First-principles data

1. NbTiCN (P-6m2, #187): r2SCAN resistivity ρ at 300 K 49.4 μΩ cm
2. intermetallic Co4Ti3Al (Im-3m, #229): PET-OMat-S (machine-learned potential) longitudinal sound speed in the polycrystalline material 6.458 km s⁻¹, transverse acoustic velocity v_T in polycrystalline form 3.566 km s⁻¹, θ_D from the mean sound velocity 504.7 K